Relaxed structures from a DFT study of interstitial H near the interface of amorphous Al2O3 on monolayer MoS2

They can include metastable forms and reference structures, such as a clean host or a free molecule. Learned potentials proposed many of the starting structures, and made any amorphous part.

A periodic cell (Al60H9Mo16O94S32, charge -1), relaxed in r2SCAN+rVV10:
211
Lattice="12.6898 0 0 0 10.9897 0 0 0 19.6064" pbc="T T T"
H 6.263 5.118 0.303
S 5.344 4.543 1.19
S 3.585 1.738 1.541
S 6.745 1.676 1.47
S 9.943 1.7 1.503
S 11.55 4.445 1.504
S 8.387 4.455 1.463
S 0.425 7.183 1.494
S 3.572 7.176 1.473
S 6.786 7.216 1.471
S 9.944 7.21 1.488
S 2.019 9.934 1.526
S 5.176 9.94 1.492
S 8.352 9.945 1.492
S 11.493 9.942 1.526
S 0.401 1.709 1.608
S 2.035 4.404 1.571
Mo 8.339 0.788 3.04
Mo 6.744 3.562 2.965
Mo 5.196 6.237 2.974
Mo 8.357 6.28 3.027
Mo 11.521 6.284 3.048
Mo 3.614 8.994 3.047
Mo 6.768 9.028 3.049
Mo 2.01 0.769 3.096
Mo 5.156 0.774 3.059
Mo 11.501 0.772 3.094
Mo 0.405 3.549 3.127
Mo 9.944 3.542 3.052
Mo 2.002 6.26 3.063
Mo 0.4 9.011 3.057
Mo 9.923 9.027 3.07
Mo 3.557 3.492 3.203
S 6.751 1.727 4.578
S 9.905 1.714 4.611
S 5.202 4.449 4.582
S 8.317 4.442 4.574
S 11.49 4.485 4.621
S 0.417 7.187 4.614
S 3.619 7.157 4.589
S 6.748 7.169 4.576
S 9.924 7.189 4.608
S 2.007 9.884 4.587
S 5.182 9.925 4.612
S 11.513 9.924 4.634
S 8.333 9.954 4.616
S 3.595 1.638 4.667
S 0.406 1.687 4.659
S 1.979 4.473 4.687
H 2.026 10.662 6.564
H 8.359 6.938 6.754
H 9.017 1.82 7.003
H 3.203 2.324 7.301
O 11.386 3.507 7.333
O 2.237 2.635 7.367
O 2.283 10.909 7.468
O 11.658 6.58 7.699
O 8.528 6.885 7.708
O 10.547 9.149 7.672
O 12.343 0.641 7.836
O 9.436 1.606 7.844
O 4.72 2.041 7.79
O 0.756 8.896 7.867
O 6.658 4.554 8.031
Al 11.214 2.012 8.134
O 3.868 4.793 8.103
Al 12.01 4.887 8.113
O 1.079 5.343 8.066
Al 1.332 1.314 8.232
Al 10.234 7.549 8.183
Al 12.001 9.872 8.218
Al 0.774 7.142 8.293
O 2.736 7.574 8.32
Al 5.26 3.607 8.4
O 4.558 9.892 8.437
Al 2.215 4.065 8.463
Al 2.521 9.376 8.463
Al 7.136 6.077 8.605
O 5.629 7.139 8.586
Al 5.166 0.61 8.688
Al 3.971 6.42 8.759
O 6.836 1.07 9.129
O 0.502 2.766 9.231
Al 8.556 1.401 9.396
Al 5.541 8.73 9.372
O 2.357 1.105 9.673
O 10.847 1.932 9.901
O 11.581 4.827 9.852
O 10.115 7.223 9.895
O 0.25 7.31 10.007
O 12.026 9.905 10.009
O 9.367 0.034 10.172
O 5.269 3.395 10.202
O 2.646 3.773 10.153
O 2.172 9.651 10.239
O 7.611 6.2 10.313
O 6.906 9.345 10.251
O 4.868 0.547 10.506
O 3.723 6.167 10.523
O 8.03 2.571 10.637
Al 11.806 3.254 10.65
Al 1.639 2.403 10.652
Al 11.541 6.397 10.745
Al 11.207 0.289 10.805
Al 6.212 1.926 10.86
O 4.667 8.572 10.896
Al 0.586 8.85 10.905
Al 3.137 0.145 10.951
Al 4.012 4.457 11.111
Al 8.246 10.098 11.102
Al 8.951 7.149 11.316
O 0.123 0.951 11.389
Al 3.436 7.561 11.636
O 0.514 3.259 11.839
Al 6.852 5.613 11.784
Al 5.642 9.952 11.753
O 9.188 8.834 11.855
O 7.07 0.179 12.005
O 10.582 3.52 12.022
O 2.621 1.677 12.141
Al 8.86 3.126 12.058
O 10.249 6.219 12.097
O 1.776 7.935 12.14
O 5.332 4.973 12.299
O 12.583 5.711 12.255
O 12.07 8.433 12.327
O 3.921 10.352 12.426
O 10.639 10.843 12.504
O 5.88 2.285 12.63
O 2.891 4.389 12.641
O 7.725 4.319 12.677
O 7.756 6.8 12.74
Al 0.754 1.557 12.908
Al 10.572 9.131 13.043
Al 1.02 4.443 13.098
Al 10.966 4.931 13.087
Al 0.476 7.178 13.139
O 8.833 1.814 13.206
O 6.226 9.026 13.193
O 4.029 7.14 13.316
Al 7.097 1.252 13.626
Al 3.222 2.713 13.623
Al 10.332 1.065 13.717
Al 6.097 3.823 13.698
O 1.423 0.044 13.774
Al 3.16 10.827 13.878
Al 3.41 5.602 14.016
O 12.013 1.565 14.088
O 1.493 2.865 14.142
Al 8.134 5.73 14.099
O 1.577 5.888 14.147
Al 4.934 8.398 14.176
O 12.2 4.354 14.314
O 9.659 4.795 14.309
O 4.348 3.893 14.5
O 9.476 8.657 14.473
O 3.757 1.297 14.661
O 12.109 7.156 14.674
O 6.893 2.623 14.827
O 6.58 5.259 14.801
Al 7.513 9.147 14.766
O 6.966 10.909 14.811
O 3.692 9.506 14.939
O 11.715 9.763 14.909
Al 0.284 10.943 15.098
O 9.787 0.446 15.223
Al 12.612 2.833 15.394
O 6.052 8.246 15.51
Al 0.074 5.646 15.675
O 8.488 6.573 15.714
O 3.676 5.898 15.802
Al 10.151 7.136 15.764
Al 9.929 4.349 16.04
Al 12.561 8.379 16.003
Al 10.054 9.81 16.033
O 1.185 9.609 16.136
O 10.823 2.824 16.239
O 0.527 1.289 16.258
Al 4.414 4.35 16.281
Al 4.101 1.438 16.416
O 11.026 5.676 16.404
O 8.269 9.629 16.437
O 0.697 4.12 16.491
Al 2.903 9.535 16.517
Al 7.038 2.757 16.595
Al 7.114 5.515 16.584
O 0.985 6.998 16.633
Al 7.088 0.025 16.659
Al 9.874 1.4 16.699
O 3.363 3.006 16.819
O 8.353 4.137 16.781
O 10.916 8.355 16.773
O 5.758 1.324 16.885
O 5.921 4.097 17.05
Al 2.667 6.63 17.109
O 3.024 0.207 17.203
O 8.181 1.447 17.152
Al 5.594 8.083 17.203
O 3.665 8.15 17.325
O 10.597 10.986 17.481
Al 1.989 3.821 17.638
Al 1.38 0.803 17.698
O 6.342 6.646 17.677
O 5.97 9.79 17.702
H 11.363 10.827 18.068
O 2.711 5.278 18.167
H 5.527 10.192 18.461
O 1.536 2.368 18.573
O 0.354 10.75 18.591
H 0.627 10.202 19.33
H 1.054 2.365 19.427

A periodic cell (Al60H9Mo16O94S32, net moment 1 μB), relaxed in r2SCAN+rVV10:
211
Lattice="12.6898 0 0 0 10.9897 0 0 0 19.6064" pbc="T T T"
H 5.991 5.117 0.248
S 5.225 4.585 1.279
S 6.71 1.748 1.455
S 3.529 1.773 1.506
S 9.893 1.764 1.492
S 1.937 4.488 1.539
S 8.335 4.524 1.456
S 11.487 4.511 1.495
S 0.365 7.256 1.476
S 3.523 7.261 1.463
S 6.732 7.292 1.469
S 9.888 7.276 1.481
S 1.965 10.001 1.511
S 5.125 10.009 1.48
S 8.304 10.01 1.484
S 11.441 10.009 1.513
S 0.339 1.778 1.587
Mo 5.124 0.854 3.032
Mo 8.29 0.854 3.032
Mo 6.72 3.61 2.973
Mo 9.887 3.608 3.042
Mo 1.955 6.343 3.039
Mo 5.136 6.348 2.987
Mo 8.302 6.349 3.025
Mo 11.468 6.349 3.038
Mo 0.348 9.081 3.042
Mo 3.554 9.074 3.039
Mo 6.717 9.101 3.04
Mo 1.955 0.841 3.07
Mo 11.451 0.838 3.081
Mo 0.347 3.615 3.11
Mo 3.49 3.563 3.123
Mo 9.875 9.095 3.062
S 5.135 4.513 4.541
S 3.546 1.728 4.63
S 0.358 1.756 4.644
S 6.705 1.793 4.57
S 9.858 1.779 4.603
S 8.274 4.511 4.576
S 11.437 4.549 4.614
S 3.559 7.239 4.583
S 0.367 7.255 4.6
S 6.701 7.252 4.579
S 9.877 7.256 4.6
S 1.947 9.967 4.571
S 5.13 10.011 4.597
S 8.286 10.02 4.61
S 11.465 9.992 4.625
S 1.938 4.537 4.657
H 2.006 10.613 6.579
H 8.372 6.938 6.765
H 9.088 1.952 7.061
H 3.238 2.305 7.309
O 11.414 3.494 7.319
O 2.267 2.612 7.355
O 2.319 10.88 7.458
O 11.676 6.566 7.69
O 8.545 6.867 7.715
O 10.575 9.129 7.651
O 12.38 0.62 7.827
O 4.742 2.014 7.779
O 9.491 1.622 7.87
O 0.783 8.877 7.858
O 6.67 4.532 8.013
O 3.88 4.764 8.108
Al 12.028 4.876 8.111
O 1.098 5.323 8.061
Al 1.371 1.285 8.225
Al 11.289 2.015 8.175
Al 10.256 7.536 8.187
Al 12.026 9.853 8.215
Al 0.801 7.125 8.298
O 2.759 7.549 8.317
Al 5.275 3.581 8.403
O 4.58 9.864 8.441
Al 2.223 4.035 8.471
Al 2.554 9.352 8.47
Al 7.152 6.049 8.611
O 5.646 7.111 8.591
Al 5.186 0.586 8.694
Al 3.987 6.391 8.768
O 6.858 1.05 9.125
O 0.517 2.738 9.207
Al 8.575 1.382 9.398
Al 5.562 8.703 9.382
O 2.388 1.082 9.667
O 11.595 4.819 9.849
O 10.9 1.912 9.938
O 10.131 7.213 9.897
O 0.272 7.295 10.006
O 12.047 9.881 10.003
O 9.393 0.02 10.17
O 5.282 3.368 10.201
O 2.648 3.739 10.161
O 2.198 9.628 10.24
O 7.63 6.168 10.316
O 6.928 9.32 10.255
O 4.89 0.525 10.508
O 3.732 6.139 10.529
O 8.047 2.55 10.642
Al 1.636 2.359 10.652
Al 11.803 3.267 10.677
Al 11.247 0.266 10.814
Al 11.559 6.392 10.751
Al 6.229 1.902 10.865
O 4.691 8.541 10.907
Al 0.61 8.835 10.907
Al 3.159 0.123 10.957
Al 4.018 4.427 11.114
Al 8.268 10.083 11.098
Al 8.962 7.131 11.318
O 0.188 0.891 11.394
Al 3.455 7.533 11.645
O 0.516 3.223 11.84
Al 6.865 5.59 11.788
Al 5.666 9.921 11.766
O 9.2 8.816 11.859
O 7.09 0.152 12.011
O 10.584 3.522 12.033
O 2.639 1.648 12.148
Al 8.868 3.106 12.068
O 10.268 6.216 12.102
O 1.796 7.915 12.145
O 5.345 4.944 12.298
O 12.599 5.688 12.254
O 12.086 8.408 12.321
O 3.944 10.328 12.434
O 10.668 10.818 12.506
O 5.901 2.26 12.634
O 2.901 4.363 12.645
O 7.736 4.298 12.692
O 7.765 6.779 12.744
Al 0.782 1.519 12.918
Al 10.586 9.1 13.036
Al 1.031 4.415 13.096
Al 10.975 4.929 13.097
Al 0.495 7.156 13.137
O 8.851 1.791 13.213
O 6.242 9 13.211
O 4.044 7.109 13.328
Al 7.114 1.227 13.631
Al 3.237 2.685 13.624
Al 10.35 1.038 13.717
Al 6.115 3.798 13.696
O 1.447 0.013 13.803
Al 3.184 10.8 13.887
Al 3.417 5.575 14.023
O 12.033 1.535 14.092
O 1.507 2.84 14.142
Al 8.138 5.717 14.111
O 1.588 5.861 14.152
Al 4.947 8.366 14.189
O 12.211 4.334 14.313
O 9.67 4.798 14.32
O 4.367 3.865 14.494
O 9.502 8.629 14.481
O 3.775 1.273 14.672
O 12.132 7.14 14.673
O 6.905 2.601 14.835
O 6.586 5.236 14.82
Al 7.524 9.122 14.772
O 6.982 10.886 14.82
O 11.745 9.74 14.924
O 3.696 9.472 14.951
Al 0.293 10.937 15.113
O 9.807 0.419 15.225
Al 12.629 2.82 15.391
O 6.066 8.211 15.525
Al 0.094 5.632 15.669
O 8.491 6.561 15.732
O 3.685 5.857 15.82
Al 10.159 7.119 15.77
Al 9.949 4.335 16.044
Al 12.575 8.363 16.001
Al 10.072 9.787 16.039
O 10.84 2.807 16.236
O 1.182 9.617 16.225
O 0.544 1.285 16.265
Al 4.458 4.317 16.26
Al 4.121 1.417 16.423
O 11.045 5.663 16.407
O 8.286 9.604 16.444
O 0.717 4.107 16.486
Al 2.919 9.511 16.53
Al 7.061 2.737 16.6
Al 7.135 5.498 16.6
O 1.007 6.989 16.63
Al 7.108 0.003 16.663
Al 9.89 1.384 16.692
O 3.395 2.994 16.828
O 8.375 4.12 16.792
O 10.934 8.335 16.784
O 5.776 1.3 16.901
O 5.945 4.075 17.074
Al 2.68 6.602 17.12
O 3.049 0.184 17.223
O 8.2 1.426 17.158
Al 5.612 8.057 17.216
O 3.681 8.124 17.343
O 10.611 10.976 17.491
Al 2.01 3.806 17.627
Al 1.396 0.772 17.692
O 6.355 6.619 17.714
O 5.992 9.767 17.713
H 11.39 10.855 18.068
O 2.689 5.268 18.209
H 5.487 10.202 18.41
O 1.557 2.349 18.565
O 0.356 10.831 18.701
H 0.548 9.948 19.018
H 1.023 2.359 19.384

A periodic cell (Al60H9Mo16O94S32, net moment 1 μB), relaxed in r2SCAN+rVV10:
211
Lattice="12.6898 0 0 0 10.9897 0 0 0 19.6064" pbc="T T T"
S 3.659 1.681 1.508
S 6.829 1.684 1.511
S 9.996 1.684 1.522
S 2.056 4.433 1.517
S 5.245 4.428 1.504
S 8.415 4.434 1.508
S 11.587 4.436 1.505
S 0.481 7.186 1.496
S 3.665 7.172 1.501
S 6.831 7.181 1.517
S 9.988 7.19 1.513
S 2.081 9.922 1.532
S 5.252 9.925 1.51
S 8.412 9.926 1.519
S 11.549 9.923 1.54
S 0.449 1.689 1.598
Mo 2.08 0.775 3.075
Mo 5.24 0.768 3.065
Mo 8.407 0.768 3.07
Mo 11.559 0.754 3.096
Mo 0.473 3.543 3.093
Mo 3.652 3.513 3.06
Mo 6.83 3.517 3.065
Mo 10.001 3.529 3.066
Mo 2.068 6.27 3.055
Mo 5.244 6.256 3.063
Mo 8.412 6.26 3.066
Mo 11.585 6.272 3.051
Mo 0.461 9.002 3.064
Mo 3.676 8.994 3.061
Mo 6.831 9.011 3.073
Mo 9.986 9.01 3.087
S 0.479 1.689 4.637
S 3.663 1.686 4.616
S 6.823 1.688 4.625
S 9.989 1.701 4.622
S 5.24 4.425 4.616
S 8.414 4.431 4.625
S 2.078 4.451 4.622
S 11.577 4.468 4.609
S 0.483 7.176 4.615
S 3.659 7.17 4.618
S 6.827 7.175 4.624
S 10 7.173 4.623
S 2.069 9.905 4.585
S 5.244 9.927 4.622
S 8.405 9.931 4.639
S 11.582 9.913 4.642
H 1.976 10.697 6.584
H 8.337 7.003 6.763
H 8.838 1.635 6.937
H 3.172 2.307 7.317
O 11.382 3.49 7.303
O 2.213 2.636 7.378
O 2.212 10.928 7.498
O 11.644 6.528 7.735
O 8.517 6.9 7.711
O 10.527 9.123 7.718
O 12.274 0.645 7.83
O 9.322 1.567 7.765
O 4.703 2.073 7.812
O 0.713 8.886 7.897
Al 11.082 1.985 8.029
O 6.668 4.57 8.001
O 3.895 4.833 8.059
O 1.074 5.334 8.07
Al 12.012 4.822 8.166
Al 10.228 7.511 8.2
Al 11.969 9.877 8.243
Al 1.254 1.345 8.259
Al 0.727 7.124 8.304
O 2.716 7.59 8.325
Al 5.275 3.634 8.398
Al 2.265 4.105 8.404
O 4.546 9.937 8.414
Al 2.464 9.385 8.466
Al 7.123 6.093 8.589
O 5.624 7.167 8.562
Al 5.173 0.64 8.692
Al 3.971 6.452 8.743
O 6.832 1.121 9.157
O 0.474 2.759 9.266
Al 5.515 8.764 9.335
Al 8.582 1.454 9.411
O 2.274 1.112 9.708
O 10.672 1.944 9.786
O 11.572 4.73 9.9
O 10.099 7.157 9.909
O 0.204 7.285 10.024
O 12.011 9.943 10.049
O 2.696 3.819 10.097
O 9.309 0.017 10.171
O 5.303 3.467 10.217
O 6.858 9.379 10.239
O 2.133 9.65 10.25
O 7.569 6.193 10.309
O 4.835 0.592 10.502
O 3.734 6.196 10.515
Al 1.689 2.509 10.635
O 8.018 2.587 10.676
Al 11.812 3.075 10.667
Al 11.515 6.309 10.749
Al 11.063 0.282 10.786
Al 3.111 0.157 10.937
Al 6.21 1.95 10.865
O 4.63 8.614 10.851
Al 0.537 8.826 10.911
Al 4.022 4.494 11.107
Al 8.189 10.095 11.104
Al 8.924 7.107 11.303
O 12.489 1.189 11.402
Al 3.393 7.618 11.589
Al 5.607 9.97 11.73
O 0.568 3.32 11.839
Al 6.81 5.609 11.777
O 9.137 8.804 11.815
O 7.032 0.202 12.009
O 2.566 1.687 12.128
Al 8.848 3.124 12.096
O 10.588 3.437 12.062
O 10.197 6.154 12.115
O 1.732 7.94 12.135
O 12.544 5.715 12.291
O 5.294 5.003 12.366
O 12.03 8.437 12.357
O 3.889 10.357 12.405
O 10.549 10.825 12.518
O 5.839 2.31 12.648
O 2.899 4.383 12.629
O 7.693 4.322 12.692
O 7.718 6.793 12.735
Al 0.693 1.618 12.878
Al 10.498 9.11 12.988
Al 1.024 4.47 13.117
Al 10.961 4.875 13.091
Al 0.445 7.186 13.153
O 4.02 7.195 13.241
O 6.221 9.053 13.176
O 8.785 1.821 13.256
Al 7.053 1.26 13.63
Al 3.2 2.718 13.632
O 1.37 0.058 13.708
Al 10.301 1.066 13.728
Al 6.046 3.836 13.729
Al 3.113 10.818 13.85
Al 3.45 5.639 13.931
Al 8.146 5.685 14.041
O 11.988 1.567 14.118
O 1.591 5.909 14.138
Al 4.932 8.402 14.149
O 1.476 2.878 14.158
O 12.199 4.358 14.346
O 9.641 4.721 14.321
O 9.476 8.669 14.455
O 3.745 1.278 14.63
O 4.302 3.913 14.562
O 12.086 7.156 14.717
Al 7.509 9.164 14.745
O 6.595 5.247 14.836
O 6.946 10.924 14.827
O 6.828 2.64 14.858
O 3.695 9.513 14.918
O 11.716 9.78 14.988
Al 0.276 10.965 15.079
O 9.784 0.45 15.249
Al 12.599 2.83 15.41
O 6.06 8.235 15.489
Al 0.041 5.638 15.705
O 3.761 6.053 15.669
O 8.534 6.582 15.652
Al 10.207 7.142 15.712
Al 12.56 8.408 16.034
Al 10.063 9.806 16.042
Al 9.893 4.339 16.065
O 1.219 9.602 16.103
O 0.543 1.288 16.265
O 10.802 2.829 16.289
Al 4.117 1.404 16.375
Al 4.184 4.443 16.35
O 10.999 5.66 16.416
O 8.266 9.621 16.427
O 0.672 4.12 16.535
Al 7.2 5.655 16.494
Al 2.926 9.541 16.5
Al 7.05 2.728 16.595
Al 7.098 0.014 16.668
Al 9.889 1.382 16.731
O 0.988 6.977 16.662
O 3.318 2.917 16.778
O 8.266 4.169 16.799
O 10.906 8.339 16.79
O 5.767 1.343 16.908
Al 2.703 6.667 16.981
O 3.053 0.189 17.199
O 8.188 1.451 17.166
O 5.777 4.091 17.16
Al 5.59 8.083 17.18
O 3.678 8.158 17.322
O 10.584 10.967 17.52
Al 1.977 3.734 17.615
O 6.316 6.613 17.643
Al 1.402 0.766 17.691
O 5.969 9.783 17.693
O 2.991 5.147 17.827
H 5.742 4.333 18.102
H 11.363 10.8 18.088
H 5.545 10.163 18.474
O 1.548 2.326 18.596
O 0.383 10.69 18.563
H 0.636 10.197 19.347
H 1.041 2.304 19.442

A periodic cell (Al60H9Mo16O94S32, charge -1), relaxed in r2SCAN+rVV10:
211
Lattice="12.6898 0 0 0 10.9897 0 0 0 19.6064" pbc="T T T"
H 5.151 3.199 0.337
S 5.14 4.296 1.226
S 3.554 1.693 1.484
S 6.734 1.692 1.485
S 9.891 1.727 1.509
S 1.947 4.506 1.497
S 8.317 4.506 1.485
S 11.485 4.493 1.495
S 0.389 7.24 1.498
S 3.609 7.198 1.544
S 9.874 7.245 1.517
S 5.15 9.945 1.531
S 1.987 9.95 1.535
S 8.301 9.956 1.525
S 11.447 9.974 1.537
S 0.348 1.738 1.575
S 6.678 7.207 1.567
Mo 3.59 3.562 2.985
Mo 6.693 3.559 2.987
Mo 9.892 3.576 3.048
Mo 11.484 6.328 3.049
Mo 1.968 0.817 3.068
Mo 5.141 0.806 3.055
Mo 8.31 0.808 3.07
Mo 11.465 0.815 3.09
Mo 0.377 3.588 3.076
Mo 1.98 6.337 3.068
Mo 8.298 6.32 3.078
Mo 3.565 9.045 3.094
Mo 0.361 9.056 3.068
Mo 6.734 9.061 3.11
Mo 9.885 9.064 3.095
Mo 5.132 6.342 3.21
S 0.381 1.751 4.633
S 3.564 1.758 4.584
S 6.715 1.76 4.598
S 9.882 1.759 4.618
S 5.139 4.44 4.598
S 1.997 4.488 4.596
S 8.288 4.467 4.597
S 11.473 4.514 4.597
S 0.377 7.226 4.62
S 9.902 7.22 4.627
S 1.951 9.97 4.596
S 5.139 9.993 4.648
S 11.481 9.976 4.645
S 3.52 7.246 4.688
S 6.757 7.242 4.694
S 8.314 9.993 4.659
H 2.013 10.655 6.577
H 8.34 7.001 6.781
H 9.027 1.827 7.014
H 3.208 2.321 7.299
O 11.399 3.504 7.333
O 2.243 2.633 7.366
O 2.291 10.908 7.474
O 11.668 6.573 7.709
O 8.534 6.895 7.726
O 10.559 9.142 7.681
O 12.352 0.637 7.836
O 9.449 1.603 7.85
O 4.729 2.042 7.794
O 0.766 8.891 7.87
O 6.672 4.554 8.024
Al 11.228 2.012 8.143
O 3.885 4.795 8.096
Al 12.023 4.88 8.124
O 1.092 5.339 8.064
Al 1.339 1.313 8.24
Al 10.245 7.542 8.197
Al 12.011 9.869 8.225
Al 0.783 7.138 8.3
O 2.748 7.572 8.329
Al 5.275 3.606 8.4
O 4.575 9.896 8.431
Al 2.237 4.068 8.455
Al 2.531 9.374 8.468
Al 7.147 6.073 8.615
O 5.644 7.138 8.581
Al 5.182 0.613 8.691
Al 3.988 6.419 8.761
O 6.852 1.072 9.132
O 0.502 2.755 9.239
Al 8.573 1.4 9.407
Al 5.558 8.733 9.362
O 2.363 1.105 9.677
O 10.847 1.927 9.907
O 11.596 4.818 9.864
O 10.124 7.209 9.908
O 0.26 7.305 10.012
O 12.036 9.9 10.017
O 2.661 3.769 10.143
O 9.377 0.026 10.182
O 5.29 3.403 10.206
O 6.919 9.343 10.248
O 2.18 9.651 10.24
O 7.612 6.184 10.327
O 4.877 0.554 10.505
O 3.742 6.158 10.522
O 8.042 2.565 10.65
Al 1.653 2.407 10.656
Al 11.817 3.24 10.662
Al 11.21 0.281 10.814
Al 11.556 6.388 10.759
Al 6.223 1.925 10.871
O 4.678 8.573 10.877
Al 0.596 8.845 10.911
Al 3.147 0.147 10.952
Al 4.024 4.448 11.113
Al 8.253 10.091 11.108
Al 8.956 7.131 11.327
O 0.113 0.951 11.402
Al 3.45 7.565 11.621
O 0.53 3.256 11.845
Al 6.853 5.598 11.803
Al 5.651 9.941 11.753
O 9.19 8.821 11.862
O 7.074 0.175 12.007
O 10.594 3.51 12.033
O 2.622 1.665 12.145
Al 8.869 3.121 12.073
O 10.263 6.212 12.112
O 1.791 7.935 12.136
O 5.328 4.966 12.328
O 12.601 5.705 12.268
O 12.084 8.42 12.336
O 3.929 10.338 12.415
O 10.646 10.824 12.516
O 5.88 2.282 12.643
O 2.911 4.359 12.632
O 7.73 4.307 12.688
O 7.766 6.788 12.751
Al 0.769 1.549 12.913
Al 10.578 9.107 13.039
Al 1.047 4.435 13.107
Al 10.982 4.921 13.098
Al 0.51 7.169 13.147
O 8.841 1.802 13.215
O 6.238 9.019 13.193
O 4.055 7.14 13.276
Al 7.102 1.247 13.632
Al 3.239 2.706 13.643
Al 10.341 1.053 13.723
Al 6.081 3.814 13.741
O 1.433 0.029 13.78
Al 3.17 10.802 13.869
Al 3.481 5.582 13.985
O 12.023 1.554 14.098
Al 8.147 5.712 14.106
O 1.625 5.867 14.148
O 1.503 2.852 14.152
Al 4.953 8.367 14.176
O 12.22 4.351 14.326
O 9.67 4.774 14.315
O 9.504 8.63 14.485
O 3.785 1.266 14.642
O 4.328 3.897 14.55
O 12.176 7.158 14.69
O 6.893 2.606 14.84
O 6.596 5.249 14.804
Al 7.527 9.14 14.768
O 6.988 10.9 14.816
O 3.702 9.479 14.931
O 11.731 9.758 14.942
Al 0.299 10.936 15.107
O 9.801 0.441 15.234
Al 12.613 2.824 15.398
O 6.075 8.245 15.512
Al 0.087 5.639 15.68
O 3.785 6.002 15.721
O 8.493 6.551 15.729
Al 10.137 7.14 15.796
Al 12.582 8.369 16.02
Al 10.083 9.809 16.044
Al 9.923 4.349 16.051
O 10.83 2.825 16.25
O 1.207 9.595 16.152
O 0.544 1.282 16.268
Al 4.133 1.406 16.389
Al 4.318 4.413 16.425
O 11.033 5.677 16.4
O 8.295 9.617 16.439
O 0.691 4.112 16.515
Al 2.929 9.524 16.514
Al 7.024 2.748 16.606
Al 7.094 5.492 16.588
Al 7.114 0.013 16.665
Al 9.88 1.4 16.707
O 1.023 6.965 16.669
O 3.346 2.923 16.79
O 8.344 4.123 16.79
O 10.936 8.345 16.793
O 5.775 1.298 16.897
O 5.892 4.083 17.047
Al 2.737 6.641 17.022
O 3.053 0.184 17.202
O 8.189 1.442 17.162
Al 5.623 8.077 17.206
O 3.691 8.155 17.341
O 10.608 10.988 17.494
Al 2.003 3.749 17.598
Al 1.411 0.777 17.694
O 6.346 6.633 17.68
O 6.006 9.779 17.714
O 2.975 5.152 17.911
H 11.379 10.834 18.077
H 5.535 10.193 18.448
O 1.555 2.344 18.588
O 0.369 10.753 18.602
H 0.643 10.171 19.315
H 1.007 2.344 19.402
